With DFT (r2SCAN), we obtain for a dilute Pr solute in YZr4N6 (Cmcm) an E_sol(Pr) of -2.68 eV, an enthalpy of solution of Pr at saturation of 0.09 eV and a V(cell with one Pr solute) − V(pristine cell) of 4.6 Å^3.